formula  symmetry  system  functional  remark  biaxial σ_ideal (true stress, first peak) [GPa]  biaxial engineering strain ε_peak corresponding to the peak stress [%]
ZnO  P63mc  wurtzite structure, in biaxial tension in (0001), equal strains in the plane, free along its normal  RPBE  not checked against measurements  11.0  8
platinum dialuminide  Fm-3m  fluorite structure, equibiaxial tensile strain in the (110) plane, relaxed along the plane normal  RPBE  not checked against measurements; in r2SCAN an instability sets in before the peak  4.70  4.9